Simulation summary

tellurobismuthite (Bi₂Te₃), point defect W_Bi by DD-RSH-CAM => minimum W–Te interatomic distance in charge state +1 2.75 Å, distance of the W atom from the lattice site, charge +1 0.22 Å, minimum W–Te interatomic distance in charge state 0 2.81 Å, distance of the W atom from the lattice site, charge 0 0.26 Å